Calculated properties

GGA-PBEsol run on ZrS2 (Pbcn) finished: density = 3.938 g/cc, average nearest-neighbor distance = 2.510 Å, length of lattice vector a = 5.687 Å, cell parameter along the b axis = 7.282 Å, length of lattice vector c = 18.98 Å, mean distance d_avg of the 3 nearest atoms from the S site = 2.542 Å [lab value: ZrS2 (phase not stated): density 3.87 g/cm³ (hexagonal)]